Computed values

At the DFT-LDA level, Sn$_3$C$_2$Ge (#156) (remark: doubtful: it includes the strain energy of another functional's geometry) shows a heat of formation of 0.76 eV per atom.

At the DFT (PBEsol) level, hexagonal close-packed Al(10-10) surface (9.8 Å thick film) shows a surface energy of 0.96 J m⁻². As measured, Al (phase not stated) has a mean surface energy of 1.08 J/m² (at melting point).

According to MS2, YLuV2O8 (I-4) (remark: doubtful: it includes the strain energy of another functional's geometry) has a heat of formation of -2.99 eV per atom.

According to AM05, 21R-SiC has a computed largest gap near E$_F$ of 1.714 eV and a computed E$_{gap}$ (HOMO-LUMO) of 1.714 eV. Measurements on it find a band gap of 2.86 eV (21R, 4.2 K, indirect, exciton gap (exciton binding energy not added)).

According to PBE+D3(BJ), Al$_3$Cu$_2$(10-10) surface (#164) (7.2 Å thick film) (remark: doubtful: the k-mesh, or the interpolation on it, may be too coarse) has a density of states within about 0.2 eV of the Fermi energy of 0.408 states/eV per atom.

According to PBE+D3, AlPO$_4$(001) surface (#4) (13.5 Å thick film) has a CBM depth below vacuum of 3.32 eV.

At the DFT (r2SCAN) level, a neutral phosphorus-on-boron antisite defect (P$_{B}$) in cubic BP (54 atoms per supercell) shows a mean outward relaxation of the nearest neighbours around the defect of 0.205 Å and a max. displacement of host atoms of 0.205 Å.

According to PET-OMAD-S (machine-learned potential), WGeSi (#65) has a lowest zone-center optical phonon frequency (negative if imaginary) of 136.3 1/cm.

At the WC level, Ge$_3$Si(10-10) surface (#186) (hydrogen-terminated film, 13.6 Å thick) shows a CBM depth below vacuum of 3.58 eV.

According to GLLB-SC, a neutral aluminum-on-indium antisite defect (Al$_{In}$) in AlInO$_3$ (#194) (40 atoms per supercell) has a computed largest gap near E$_F$ of 4.615 eV and a computed E$_{gap}$ (HOMO-LUMO) of 4.615 eV.

According to DFT (PBEsol), AlSc$_4$N$_5$(110) surface (#139) (4.4 Å thick film) has a mean distance to the closest neighbouring atom of 2.066 Å, a separation of the film's two opposite outermost atomic planes of 2.199 Å and a min. internuclear distance of 1.943 Å.

According to DFT (PBE), the (100) surface of FeYAsS (P4/nmm) (4.4 Å film) has a total magnetic moment per atom of 0.50 μB per atom.

According to PET-OMAD-S (machine-learned potential), tungsten-site vanadium (site 2 of 2) in MoW$_3$O$_{12}$ (#25) (site fraction 1/6) has a ΔE$_{sub}$ of 1.38 eV.

According to DFT (PBE), BaSi(001) surface (#63) (8.2 Å thick film) has a workfunction of 2.44 eV.

At the PET-MAD-S 1.6 (machine-learned potential) level, Hg$_3$Cd$_2$MgTe$_6$ (#156) shows a G$_H$ of 9.30 GPa, a modulus of elasticity (Hill average) of 25.78 GPa, an elastic constant C$_{11}$ of 54.81 GPa, an elastic constant C$_{12}$ of 31.14 GPa, an elastic constant C$_{13}$ of 26.80 GPa and an elastic constant C$_{33}$ of 58.35 GPa.

According to DFT (r2SCAN), Ta2PbSiGe4 (P-42m) has a heat of formation of 0.65 eV per atom.

According to PET-OMat-S+D3(BJ) (machine-learned potential), BiScLi$_2$S$_4$ (#12) has a compression modulus of 56 GPa.

According to DFT (PBEsol), thortveitite-type In$_2$Ge$_2$O$_7$(110) surface (#12) (10.6 Å thick film) (remark: doubtful: it includes the strain energy of another functional's geometry) has a surface energy of 1.02 J m⁻².

According to DFT (PBEsol), monoclinic Co$_3$Se$_4$(001) surface (10.6 Å thick film) has a surface energy of 1.28 J m⁻².

At the DFT (PBEsol) level, selenium-site chlorine (Cl$_{Se}$) (6-fold site) in a sheet of LiSbSe$_2$ (site fraction 1/16) shows an a-axis length of 3.994 Å, a thickness d from the bottommost to the topmost atom of 8.532 Å, a mean dopant–neighbour distance over the 6 closest atoms of 2.929 Å and an areal strain based on area per atom of 1.570 %.

At the DFT-LDA level, PbCsBrCl$_2$ (#31) shows a hole eff. mass (directional harmonic avg.) of 1.356 m_0 and a ΔE$_{mix}$ vs. Pnma CsPbBr$_3$ and Pnma CsPbCl$_3$ of 3.779 meV atom⁻¹.

At the PET-OMat-S (machine-learned potential) level, NbTaN$_2$(010) surface (#44) (5.7 Å thick film) shows a surface energy of 2.92 J m⁻².

According to DFT (PBEsol), Sn substituting for Ga (site 2 of 3) in Ga3Al4As7 (Cm) (1 in 9) (remark: doubtful: it includes the strain energy of another functional's geometry) has a ΔE$_{sub}$ of 1.23 eV.

At the PBE0@PBE level, the (110) surface of ZrGeTe4 (Cmc21) (11.6 Å film) shows a CBM depth below vacuum of 3.73 eV.

At the DFT (r2SCAN) level, a neutral Al-on-Cu antisite in LuCu4Al8 (Immm) (26-atom cell) shows a density of states within about 0.4 eV of the Fermi energy of 0.313 states/eV per atom.

According to DFT (PBEsol), the (100) surface of PdNi5 (C2/m) (3.8 Å film) has a workfunction of 4.55 eV.

According to MACE-MPA-0+D3(BJ) (machine-learned potential), a neutral Zn vacancy in MgZnO2 (R-3m) (28-atom cell, from the pure elements) has a defect formation energy of 3.97 eV.

At the DFT (r2SCAN) level, the (11-20) surface of ZrTiN2 (R-3m) (4.7 Å film) shows a workfunction of 2.91 eV.

According to PBE+D3, AlInCdO$_4$(11-20) surface (#160) (6.6 Å thick film) has a computed E$_{gap}$ of 1.35 eV.

According to DFT (PBE), the (100) surface of LaPd2Sb2 (P4/nmm) (4.7 Å film) has a mean distance to the closest neighbouring atom of 2.751 Å, a separation of the film's two opposite outermost atomic planes of 3.124 Å and a min. internuclear distance of 2.701 Å.

At the DFT (r2SCAN) level, Pt$_3$Pd$_3$Si$_2$Ge (#6) shows a volume per atom of 14.6 Å3/atom.

According to PBE0@PBE, rhombohedral GeTe(11-20) surface (6.3 Å thick film) has a computed E$_{gap}$ of 1.67 eV. Measurements on bulk GeTe (R3m) find an optical gap of 0.8 eV (crystalline, approximate absorption edge, probably Burstein-shifted above the true gap).